With HISS+SOC, we obtain for ScAl6BSb8 in P3m1 (remark: doubtful: so small a gap may close between the k-points) a calculated band gap of 0.03 eV.

Calculations on SrVF6 in Fm-3m with MS-B86bl yield a formation energy of -3.17 eV per atom.

With LDA, we obtain for Y2IrCu3 in R-3m a density of states within about 0.2 eV of the Fermi level of 0.589 states/eV per atom.

With r2SCAN+D3(BJ), we obtain for C6H4ClNO in P21 a lattice constant a of 7.207 Å, a lattice constant c of 11.40 Å, a density of 1.570 g/cm³, a mean distance to the nearest neighbour of 1.201 Å, a β of the conventional cell of 102.8 ° and a shortest distance from H to its first shell of neighbours of 1.080 Å.